Simulation summary

Formula & Case & Functional & Remark & Potential step (top vacuum minus bottom vacuum) [mV] \\
\hline
bilayer of GaSe-type GaInS2 (S-In-Ga-S from the bottom) on GaSe midway between AbbA BccB and AbbA CaaC stacking & anion positions in capital letters, lowest plane first, strained to remove the lattice mismatch & rev-vdW-DF2 & not checked against measurements & 226.5 \\